DFT results

| crystal | symmetry | functional | formation energy [eV atom⁻¹] | experiment |
|---|---|---|---|---|
| KBH4 | P42/nmc | r2SCAN+rVV10 | -0.46 | KBH4 (Fm-3m): formation enthalpy -227.4 kJ/mol (298 K) |
| Sr$_{3}$InAs$_{3}$ | #62 | DFT (r2SCAN) | -1.21 | - |